Simulation summary

At the PBEsol ΔSCF on r2SCAN+rVV10 geometries level, a surface Hf atom (bonded to 5 O and 2 F, and to F of the adsorbate; 1.5 Å below the adsorbate-free surface's top heavy atom) beside intact adsorbed MoF6 on fluorinated monoclinic HfO2(001), with 7.6 bridging F per nm² (coverage 0.95 per nm²) (remark: its lab check passed, but had no case like this; one of several forms of this termination; the surface is metastable, as it has a lower form; partly dissociated, with a bond stretched by over 18%; at best metastable, as a reacted form is lower; less sure for a transition metal in a compound) shows a ΔEB(Hf 4f7/2) relative to the substrate line of 0.63 eV.